HSE06 run on zinc-blende silicon carbide, pair made of B substituting for C and B substituting for C, lowest-energy structure taken separately for each charge (remark: not checked against measurements) finished: lowest principal value of the elastic dipole (positive if it expands the crystal) (charge 0) = -6.8 eV, middle principal value of the elastic dipole (positive if it expands the crystal) (charge 0) = 21.4 eV, highest principal value of the elastic dipole (positive if it expands the crystal) (charge 0) = 21.7 eV
ωB97M-V/C-PCM//B3LYP-D4 run on breaking of the Si-O bond in a cluster model of SiO2, Si(OH)F2-OSiH3, on reaction with HF2⁻ in the aqueous phase, no further explicit waters, etchant at 1 mol/L, associative path (remark: this method missed its lab check; with so few waters the separated reactants lie too high, so the etchant seems too reactive) finished: Gibbs energy barrier at 25 °C (largest rise from the reactants or any minimum reached first) = 47.5 kJ/mol, log10 of the Eyring rate per bond in s⁻¹ (25 °C, 1 mol/L of etchant) = 4.5
HSE06+rVV10 on r²SCAN+rVV10 geometries run on one Zn atom on free-standing graphene with a divacancy (remark: the same calculation in r2SCAN+rVV10 missed its lab check) finished: binding energy (at its deepest site, against the free atom, positive if bound) = 2.90 eV, energy relative to the free atom (at the transition state for passing through) = 0.28 eV, energy relative to an adatom on the pristine sheet (at its deepest site) = -2.75 eV, energy relative to an adatom on the pristine sheet (at the transition state for passing through) = 0.44 eV
optB88-vdW//r²SCAN+rVV10 run on TiN (100), bare, reaction [C2H6N]* + Mo(C6H6)2 → [C2H6N]Mo(C6H6)* + C6H6 at a full inhibitor layer of bis(dimethylamino)dimethylsilane (bound by SiMe2(NMe2)2 → SiC4H12N* + C2H6N*; 1.1 per nm²), supercell area of 1.78 nm² (remark: not checked against measurements; from a constrained structure, not a true saddle; its electronic state is in doubt; the true top may be higher) finished: activation barrier (from the adsorbed state) = 2.08 eV
r²SCAN with HSE06 band edges run on monoclinic hafnia [P2_1/c, monoclinic], F substituting for O, 4e site, 3×Hf + 1×O coordination, d_avg = 2.19 Å, optimal growth limit for incorporation, with μ_F − μ_F(elemental) = -5.08 eV and μ_O − μ_O(elemental) = -5.67 eV (remark: not checked against measurements) finished: formation energy with Fermi level at valence band top (charge +1) = -4.24 eV, formation energy with Fermi level at valence band top (charge -1) = 6.60 eV, formation energy with Fermi level in mid gap = -1.40 eV
GGA-PBEsol run on Si on Ti's site in a stack of monoclinic HfO2(010) between TiN(001) electrodes with 3.7 more O per nm², in the electrode's outer plane at interface 1, at a site bonded to 5 N + 1 O, 9.4×10¹³ per cm² (remark: one site in one model; only its sign was checked against measurements) finished: shift of the electron barrier (positive if the effective work function rises) = -0.07 eV
r²SCAN+rVV10 run on Y-doped, O-deficient tetragonal HfO2 (P42/nmc) with Y on 6.25% of cation sites and compensating vacancies on 1.56% of O sites, coherent with the (111) plane of the polar phase at +1% biaxial strain, in its own most stable orientation, one SQS supercell (Hf30Y2O63) (remark: the tetragonal cell is distorted, and is tetragonal only on average) finished: density = 10.144 g/cm³, effective polar phonon frequency = 184 cm-1
r²SCAN run on SrGaSn [P63/mmc], r2SCAN structure finished: product ρλ of resistivity and mean free path (constant mean free path, along a) = 93.1 ×10⁻¹⁶ Ω m², product ρλ of resistivity and mean free path (constant mean free path, along c) = 44.8 ×10⁻¹⁶ Ω m², product ρλ of resistivity and mean free path (constant mean free path, from the conductivity's mean over directions) = 68.5 ×10⁻¹⁶ Ω m²